DFT results

- fcc Cu(111) covered by tetragonal TeO<sub>2</sub>(100): r²SCAN+rVV10 (remark: an idealized interface; this method failed its lab check) inverse interface capacitance with frozen ions -1.0 m²/F, added equivalent oxide thickness with frozen ions -0.3 Å